Simulation summary

compound	space group	functional	remark	hole mass (harmonic mean over directions) [m_e]
tetragonal AsK2Mg2P	P4mm	r2SCAN	doubtful	0.726
tetragonal O4PtSe	I-4	PBEsol	doubtful	2.660